First-principles data

DFT-r2SCAN predicts that NaAg2Te2 (P-3m1) has a formation enthalpy of -0.4 eV/atom.
the study of a defect (r²SCAN+rVV10, against HSE06's band edges, with one trapped carrier's self-interaction removed) predicts that Be on B's site in B5O6Cl3 (R-3c) has a dopant formation energy at mid-gap of 2.21 eV.
a learned potential (on structures that it relaxed and DFT didn't) gives Y2MnIrO6 (P21/c) (ion: Cu, by: interstitial, directions: 1) a lowest barrier to long-range interstitial Cu migration from a machine-learned interatomic potential of 1.10 eV.
DFT-r2SCAN gives the (01-18) surface of Sc3Ti3N5 (R3m) an E_surf of 1.8 J/m^2.
PBEsol against the same mixture relaxed again gives NbZnAl2 (P4/mmm) (compare: mixture) an energy above the competing phase assemblage at the GGA-PBEsol level of 66 meV/atom.
DFT-r2SCAN predicts that BiNi2O4 (Fd-3m) has a formation enthalpy of -1.1 eV/atom.
r²SCAN+U ΔSCF, scaled to measurement predicts that LaLu(BO3)2 (Pmc2_1) has an estimated lowest 4f→5d absorption energy of Ce³⁺ of 4.19 eV.
DFT-r2SCAN predicts that Hf2TaN3 (I4/mmm) has a total magnetic moment per atom of 0.0 μ_B/atom.